{"compound": "non-crystalline Ga-Zn oxide of metal composition Ga:Zn = 2:1", "system": "O atom (bonded to 2 Ga and 1 Zn; 3.80 Å from the defect) at an O vacancy (charge +2; the missing O was bonded to 3 Ga; nearest metals Ga at 2.2 Å, Ga at 2.2 Å, Ga at 2.8 Å, Ga at 3.3 Å and Zn at 3.4 Å)", "method": "DFT (r2SCAN)", "remark": "such values missed their lab check; a learned potential made the glass; includes a lasting rearrangement of the glass; the sign means little, as η is near 1", "C_Q (e²qQ/h) of ¹⁷O [MHz]": 4.44, "η (EFG)": 0.99}
{"compound": "host O atom near the interface of a-SiO2 on a-InGaZnO4", "system": "3.2 Å into the amorphous SiO2 from interface 1, total charge +1, reaction: O-H → H on another O, sought towards the channel's middle", "method": "r2SCAN + harmonic transition-state theory", "remark": "one path at one site in one model; may include a change elsewhere in the stack; only H's modes are counted; no tunnelling; not checked against measurements", "hydrogen/deuterium rate ratio of the forward reaction at 125 °C": 3.4, "hydrogen/deuterium rate ratio of the forward reaction at 400 °C": 2.3, "reverse-rate isotope ratio, H over D, at T = 125 °C": 3.1, "reverse-rate isotope ratio, H over D, at T = 400 °C": 2.1}
{"compound": "gaseous Sc(SiMe3)Cl2", "system": "name: dichloro(trimethylsilyl)scandium", "method": "binary-encounter-Bethe (BEB) theory on Hartree-Fock orbitals with an ωB97M-V threshold", "remark": "not checked against measurements; Hartree-Fock's electronic state may differ from DFT's", "total electron ionization cross section at 10 eV [Å²]": 0.431, "total electron ionization cross section at 12 eV [Å²]": 0.972, "total electron ionization cross section at 15 eV [Å²]": 3.22, "total electron ionization cross section at 20 eV [Å²]": 8.68, "total electron ionization cross section at 30 eV [Å²]": 15.7, "total electron ionization cross section at 50 eV [Å²]": 21.0}
{"compound": "zinc-blende AlP", "space_group": "F-43m", "system": "interstitial Cu, charge +1", "method": "r2SCAN + T-matrix", "remark": "not checked against measurements; the defect's scattering is probably a little low; a weak resonance can come from the cell's size", "phonon-scattering resonance frequency f_res [THz]": 2.4}